Task: estimate the HISS result for Sn on Ga's site with added H near the interface of amorphous HfO2 on amorphous InGa3Zn2O8 (1.2 Å into the amorphous InGa3Zn2O8 from interface 1) (remark: one site in one model; includes a wider rearrangement of the stack; its depth differs with its charge; not checked against measurements).
Answer: binding energy (positive if bound) relative to a free H atom (charge 0 before and after) 3.29 eV

Q: What does HSE06 hybrid DFT give for Si_db + H (site back-bonded to three Si) near the interface of a HfSiO4 film on a Si(001) substrate (at a depth of 0.6 Å in Si, measured from interface 2 between its lower (001) face and HfSiO4) (remark: one site in one model; a lower structure may be missing; this method missed its lab check)?
A: The binding energy (positive if bound) relative to a free H atom (charge 0 before and after) is 3.45 eV, the binding energy (positive if bound) relative to a free H atom (Fermi level at the VBM of Si) is 3.36 eV, the binding energy (positive if bound) relative to a free H atom (Fermi level at mid-gap of Si) is 3.45 eV and the binding energy (positive if bound) relative to a free H atom (Fermi level at the CBM of Si) is 3.18 eV.

Task: estimate the HSE06 hybrid DFT result for a dangling bond on a Ga atom bonded to three N, with H added, near the interface of Al2SiO5 on GaN(0001) (distance from interface 1 0.8 Å, within GaN, (0001) Ga-face in contact with Al2SiO5) (remark: one site in one model; a lower structure may be missing; a form with H as a separate proton is probably lower; not checked against measurements).
Answer: binding energy (positive if bound) relative to a free H atom (charge 0 before and after) 3.11 eV and binding energy (positive if bound) relative to a free H atom (Fermi level at the VBM of GaN) 0.20 eV

Q: What does r2SCAN meta-GGA give for an N dangling bond (backed by three Ga) with added H near the interface of Si3N4 on the polar faces of GaN (1.1 Å into the GaN from interface 2, the N face, (000-1), of GaN against Si3N4) (remark: one site in one model; a lower structure may be missing; not checked against measurements)?
A: The binding energy (positive if bound) relative to a free H atom (charge 0 before and after) is 4.83 eV, the binding energy (positive if bound) relative to a free H atom (Fermi level at the VBM of GaN) is 4.83 eV, the binding energy (positive if bound) relative to a free H atom (Fermi level at mid-gap of GaN) is 4.54 eV and the binding energy (positive if bound) relative to a free H atom (Fermi level at the CBM of GaN) is 3.36 eV.

Task: estimate the HISS result for an O vacancy with added H near the interface of amorphous Al2O3 on β-Ga2O3(-201) (3.3 Å into the β-Ga2O3 from interface 1) (remark: one site in one model; the passivant doesn't stay bonded at the defect; not checked against measurements).
Answer: binding energy (positive if bound) relative to a free H atom (charge +2 before and after) 1.55 eV, binding energy (positive if bound) relative to a free H atom (Fermi level at the VBM of β-Ga2O3) 5.27 eV and binding energy (positive if bound) relative to a free H atom (Fermi level at mid-gap of β-Ga2O3) 2.59 eV

Q: What does HISS give for C on N's site with added H near the interface of Al2O3 on GaN(0001) (distance from interface 2 6.1 Å, within GaN, (000-1) N-face in contact with Al2O3) (remark: one site in one model; not checked against measurements)?
A: The binding energy (positive if bound) relative to a free H atom (charge 0 before and after) is 3.45 eV, the binding energy (positive if bound) relative to a free H atom (Fermi level at the VBM of GaN) is 3.06 eV, the binding energy (positive if bound) relative to a free H atom (Fermi level at mid-gap of GaN) is 2.53 eV and the binding energy (positive if bound) relative to a free H atom (Fermi level at the CBM of GaN) is 0.50 eV.

Q: What does HISS give for O vacancy with added H near the amorphous ZrO2/amorphous Al2O3 interface (a-Al2O3 side of interface 1, d = 0.1 Å) (remark: one site in one model; not checked against measurements)?
A: The binding energy (positive if bound) relative to a free H atom (charge +1 before and after) is 3.69 eV and the binding energy (positive if bound) relative to a free H atom (charge 0 before and after) is 2.66 eV.

Q: What does HISS give for B on C's site with added H near the interface of SiO2 on 4H-SiC(11-20) (2.2 Å into the 4H-SiC from interface 1) (remark: one site in one model; includes a wider rearrangement of the stack; the passivant doesn't stay bonded at the defect; its depth differs with its charge; not checked against measurements)?
A: The binding energy (positive if bound) relative to a free H atom (charge +3 before and after) is 2.56 eV, the binding energy (positive if bound) relative to a free H atom (charge +2 before and after) is 2.49 eV and the binding energy (positive if bound) relative to a free H atom (Fermi level at the VBM of 4H-SiC) is 2.56 eV.

Task: estimate the HSE06 hybrid DFT result for an O vacancy with added H near the interface of amorphous ZrO2 on amorphous SiO2 (0.3 Å into the amorphous ZrO2 from interface 1) (remark: one site in one model; not checked against measurements).
Answer: binding energy (positive if bound) relative to a free H atom (charge +1 before and after) 4.04 eV and binding energy (positive if bound) relative to a free H atom (charge 0 before and after) 1.95 eV

Task: estimate the r2SCAN meta-GGA result for an H-containing O vacancy near the interface of Al2O3 on an As-terminated In0.5Ga0.5As(001) surface (1.8 Å into amorphous Al2O3 from interface 1, the upper As-terminated In0.5Ga0.5As(001) face against Al2O3) (remark: one site in one model; not checked against measurements).
Answer: binding energy (positive if bound) relative to a free H atom (charge 0 before and after) 2.55 eV, binding energy (positive if bound) relative to a free H atom (charge -1 before and after) 3.25 eV, binding energy (positive if bound) relative to a free H atom (Fermi level at the VBM of In0.5Ga0.5As) 2.88 eV, binding energy (positive if bound) relative to a free H atom (Fermi level at mid-gap of In0.5Ga0.5As) 2.78 eV and binding energy (positive if bound) relative to a free H atom (Fermi level at the CBM of In0.5Ga0.5As) 2.68 eV

Q: What does r2SCAN meta-GGA give for the (V_O + H) complex near the interface of a Hf0.5Zr0.5O2/SiO2 stack on a Si(001) substrate (0.1 Å into the amorphous SiO2 from interface 2, the first interface of SiO2 with Hf0.5Zr0.5O2) (remark: one site in one model; not checked against measurements)?
A: The binding energy (positive if bound) relative to a free H atom (charge +1 before and after) is 3.65 eV, the binding energy (positive if bound) relative to a free H atom (Fermi level at the VBM of Si) is 2.99 eV, the binding energy (positive if bound) relative to a free H atom (Fermi level at mid-gap of Si) is 3.37 eV and the binding energy (positive if bound) relative to a free H atom (Fermi level at the CBM of Si) is 3.64 eV.

Task: estimate the HISS result for an O dangling bond (backed by one Si) with added H near the interface of amorphous SiO2 on monolayer MoS2 (0.8 Å into the amorphous SiO2 from interface 2) (remark: one site in one model; includes a wider rearrangement of the stack; a lower structure may be missing; the same calculation in HSE06 missed its lab check).
Answer: binding energy (positive if bound) relative to a free H atom (charge 0 before and after) 5.37 eV and binding energy (positive if bound) relative to a free H atom (Fermi level at the VBM of monolayer MoS2) 4.21 eV

Q: What does HSE06 hybrid DFT give for N on O's site with added H near the interface of amorphous SiO2 on amorphous InGaZnO4 (3.0 Å into the amorphous InGaZnO4 from interface 1) (remark: one site in one model; includes a wider rearrangement of the stack; an unsure charge correction; the passivant doesn't stay bonded at the defect; not checked against measurements)?
A: The binding energy (positive if bound) relative to a free H atom (charge +5 before and after) is 2.97 eV, the binding energy (positive if bound) relative to a free H atom (Fermi level at the VBM of amorphous InGaZnO4) is 5.69 eV and the binding energy (positive if bound) relative to a free H atom (Fermi level at mid-gap of amorphous InGaZnO4) is 4.38 eV.

Task: estimate the HISS result for O vacancy with added H near the amorphous Al2O3/amorphous SiO2 interface (a-SiO2 side of interface 1, d = 1.7 Å) (remark: one site in one model; the passivant doesn't stay bonded at the defect; not checked against measurements).
Answer: binding energy (positive if bound) relative to a free H atom (Fermi level at the VBM of amorphous Al2O3) 5.42 eV

Task: estimate the HSE06 hybrid DFT result for substitutional nitrogen (N_O) with additional hydrogen near the a-Al2O3/a-InGaZnO4 heterointerface (a-InGaZnO4 side of interface 1, d = 2.5 Å) (remark: one site in one model; includes a wider rearrangement of the stack; the passivant doesn't stay bonded at the defect; an unsure charge correction; not checked against measurements).
Answer: binding energy (positive if bound) relative to a free H atom (charge +4 before and after) 2.71 eV, binding energy (positive if bound) relative to a free H atom (Fermi level at the VBM of amorphous InGaZnO4) 5.33 eV and binding energy (positive if bound) relative to a free H atom (Fermi level at mid-gap of amorphous InGaZnO4) 4.02 eV

Q: What does HSE06+D3(BJ) give for an O dangling bond (backed by three Hf) with added H near the interface of amorphous HfO2 on monolayer MoS2 (a-HfO2 side of interface 2, d = 1.5 Å) (remark: one site in one model; the defect moves or rebonds away from this site; a lower structure may be missing; not checked against measurements)?
A: The binding energy (positive if bound) relative to a free H atom (Fermi level at the VBM of monolayer MoS2) is 4.18 eV.

Task: estimate the HSE06 hybrid DFT result for Sn on Ga's site with added H near the interface of amorphous Al2O3 on amorphous InGa3Zn2O8 (0.7 Å into the amorphous InGa3Zn2O8 from interface 1) (remark: one site in one model; its depth differs with its charge; not checked against measurements).
Answer: binding energy (positive if bound) relative to a free H atom (charge +1 before and after) 2.27 eV

Task: estimate the r2SCAN meta-GGA result for V_O + H near the interface of m-HfO2(001) on amorphous SiO2 (2.5 Å from interface 1 in m-HfO2) (remark: one site in one model; the passivant doesn't stay bonded at the defect; its depth differs with its charge; not checked against measurements).
Answer: binding energy (positive if bound) relative to a free H atom (charge +2 before and after) 2.15 eV and binding energy (positive if bound) relative to a free H atom (Fermi level at the VBM of monoclinic HfO2) 4.66 eV

Q: What does HSE06 hybrid DFT give for an O vacancy with added H near the interface of amorphous HfO2 on amorphous InGaZnO4 (6.3 Å into the amorphous InGaZnO4 from interface 1) (remark: one site in one model; a nearby site is lower; a lower state of another sort isn't counted; a lower structure may be missing; the passivant doesn't stay bonded at the defect; includes a wider rearrangement of the stack; its depth differs with its charge; not checked against measurements)?
A: The binding energy (positive if bound) relative to a free H atom (charge +2 before and after) is 2.38 eV, the binding energy (positive if bound) relative to a free H atom (Fermi level at the VBM of amorphous InGaZnO4) is 5.42 eV and the binding energy (positive if bound) relative to a free H atom (Fermi level at mid-gap of amorphous InGaZnO4) is 4.11 eV.

Q: What does HSE06 hybrid DFT give for substitutional nitrogen (N_O) with additional hydrogen near the a-HfO2/a-In2O3 heterointerface (a-In2O3 side of interface 1, d = 2.3 Å) (remark: one site in one model; includes a wider rearrangement of the stack; not checked against measurements)?
A: The binding energy (positive if bound) relative to a free H atom (charge +2 before and after) is 3.39 eV.

Task: estimate the HSE06 hybrid DFT result for substitutional nitrogen (N_O) with additional hydrogen near the a-Al2O3/a-In3GaZn2O8 heterointerface (a-In3GaZn2O8 side of interface 1, d = 0.1 Å) (remark: one site in one model; includes a wider rearrangement of the stack; its depth differs with its charge; the passivant doesn't stay bonded at the defect; not checked against measurements).
Answer: binding energy (positive if bound) relative to a free H atom (charge +5 before and after) 3.64 eV and binding energy (positive if bound) relative to a free H atom (Fermi level at mid-gap of amorphous In3GaZn2O8) 3.64 eV

Q: What does HISS give for Mg on Ga's site with added H near the interface of pseudomorphic Al0.25Ga0.75N on GaN(0001) (distance from interface 1 3.7 Å, within GaN, (0001) Ga-face in contact with Al0.25Ga0.75N) (remark: one site in one model; not checked against measurements)?
A: The binding energy (positive if bound) relative to a free H atom (charge 0 before and after) is 3.96 eV, the binding energy (positive if bound) relative to a free H atom (Fermi level at the VBM of GaN) is 3.96 eV, the binding energy (positive if bound) relative to a free H atom (Fermi level at mid-gap of GaN) is 2.33 eV and the binding energy (positive if bound) relative to a free H atom (Fermi level at the CBM of GaN) is 0.30 eV.

Q: What does HISS give for an O vacancy with added H near the interface of amorphous HfO2 on amorphous Al2O3 (5.5 Å into the amorphous HfO2 from interface 1) (remark: one site in one model; a lower structure may be missing; the passivant doesn't stay bonded at the defect; includes a wider rearrangement of the stack; an unsure charge correction; not checked against measurements)?
A: The binding energy (positive if bound) relative to a free H atom (Fermi level at the VBM of amorphous HfO2) is 6.08 eV and the binding energy (positive if bound) relative to a free H atom (Fermi level at mid-gap of amorphous HfO2) is 2.90 eV.

Task: estimate the HISS result for a V_N–H complex near the SiO2/GaN(1-100) interface (at a depth of 0.5 Å in the GaN from interface 1) (remark: one site in one model; the defect moves or rebonds away from this site; includes a wider rearrangement of the stack; its depth differs with its charge; not checked against measurements).
Answer: binding energy (positive if bound) relative to a free H atom (Fermi level at mid-gap of GaN) 2.84 eV